First-principles data

Formula & Space group & Method & Result & observed \\
\hline
Sn₅Si₉ & R3m, no. 160 & PET-OMAD-S (machine-learned potential) & isotropic shear modulus μ (Hill approximation) 30.64 GPa; Young's modulus (Voigt–Reuss–Hill average) 79.31 GPa & - \\
Zn3CdTe4 & P-43m & PET-MAD-S 1.6 (machine-learned potential) & isotropic shear modulus μ (Hill approximation) 19.95 GPa; Young's modulus (Voigt–Reuss–Hill average) 52.04 GPa; single-crystal elastic constant C11 61.28 GPa; single-crystal elastic constant C12 35.89 GPa; single-crystal elastic constant C44 27.01 GPa; Poisson's ratio from the Hill-averaged bulk and shear moduli 0.304 & - \\
AlGaIn₂As₄ & P4̄2m, no. 111 & MACE-MPA-0 (machine-learned potential) & isotropic shear modulus μ (Hill approximation) 25.37 GPa; Young's modulus (Voigt–Reuss–Hill average) 66.59 GPa; single-crystal elastic constant C11 75.91 GPa; single-crystal elastic constant C12 49.15 GPa; single-crystal elastic constant C13 50.40 GPa; single-crystal elastic constant C33 82.25 GPa & - \\
face-centered cubic metallic rhodium & - & GFN1-xTB (tight binding) & isotropic shear modulus μ (Hill approximation) 83.96 GPa; Young's modulus (Voigt–Reuss–Hill average) 219.9 GPa; single-crystal elastic constant C11 296.6 GPa; single-crystal elastic constant C12 140.0 GPa; single-crystal elastic constant C44 87.93 GPa & shear modulus 153 GPa, Young's modulus 379 GPa (fcc), C11 413 GPa (fcc, 300 K), C12 194 GPa (single crystal), C44 184 GPa (single crystal) \\
Zr2Nb2WRe & C2/m & SevenNet-l3i5 (machine-learned potential) & isotropic shear modulus μ (Hill approximation) 42.99 GPa; Young's modulus (Voigt–Reuss–Hill average) 120.1 GPa & - \\
GeSiS4 & P-4m2 & SevenNet-l3i5+D3(BJ) (machine-learned potential) & isotropic shear modulus μ (Hill approximation) 15.89 GPa; Young's modulus (Voigt–Reuss–Hill average) 40.02 GPa; single-crystal elastic constant C11 135.5 GPa; single-crystal elastic constant C12 -2.70 GPa; single-crystal elastic constant C13 10.97 GPa; single-crystal elastic constant C33 20.00 GPa & - \\
α-magnesium dichloride & - & PET-MAD-S 1.6+D3(BJ) (machine-learned potential) & isotropic shear modulus μ (Hill approximation) 14.42 GPa; Young's modulus (Voigt–Reuss–Hill average) 35.79 GPa; single-crystal elastic constant C11 78.37 GPa; single-crystal elastic constant C12 18.40 GPa; single-crystal elastic constant C13 7.06 GPa; single-crystal elastic constant C33 23.45 GPa & - \\
Sc₂LiNaSe₄ & P4/mmm, no. 123 & DFT (PBE) & isotropic shear modulus μ (Hill approximation) 37.03 GPa; Young's modulus (Voigt–Reuss–Hill average) 92.03 GPa; single-crystal elastic constant C11 110.8 GPa; single-crystal elastic constant C12 24.81 GPa; single-crystal elastic constant C13 26.17 GPa; single-crystal elastic constant C33 170.7 GPa & - \\